We ran PBEsol + defect scattering theory on Nb on Ni's site in NiAl (Pm-3m) (remark: not checked against measurements) and found that its residual resistivity per atomic percent in the dilute limit is 19.6 μΩ cm per at.%.